First-principles data

chalcopyrite-type ZnSnSb2; r2SCAN; ΔE_f: -0.11 eV per atom